First-principles data

When VHfW₂N₄ (R3m, No. 160) is calculated with r²SCAN, the net moment is 0.11 μB per atom.
When Al₃MnY₃SiGe (P6̄, No. 174) (AFM stacking of FM (101̄1) layers) is calculated with HSE06, the net moment is 0.00 μB per atom.
When Pd₂Co₃Fe₃ (Fmmm, No. 69) is calculated with PBEsol, the net moment is 1.72 μB per atom.
We ran HSE06 on Mo4IrCoSi2 (P-4m2) and found that its net moment is 0.22 μB per atom.
We ran HSE06 on Y2CoWO6 (R-3) and found that its net moment is 0.30 μB per atom.
We ran optPBE-vdW on FeRe₃Hf₂ (R3̄m, No. 166) (keeping the Hf₂Mn₃Fe lattice) and found that its net moment is 0.26 μB per atom.
When NiSr₃N₂O (P4/mmm, No. 123) is calculated with M06-SX, the net moment is 0.00 μB per atom.
When ZnNiFe₂C (P4/mmm, No. 123) is calculated with WC, the net moment is 0.61 μB per atom.
When SmKSe₂ (R3̄m, No. 166) (uniaxial [112̄0] strain of +2%) is calculated with HSE06, the net moment is 1.25 μB per atom.
We ran PBEsol on Ru6SiSb (P4/mmm) and found that its net moment is 0.00 μB per atom.
We ran optPBE-vdW on Li₂NiFe (P4mm, No. 99) and found that its net moment is 0.71 μB per atom.
We ran PBEsol on CuPd₂Cr (Fmmm, No. 69) (remark: doubtful: it relaxed to a cell whose proportions differ from the given one's by over 8%) and found that its net moment is 0.00 μB per atom.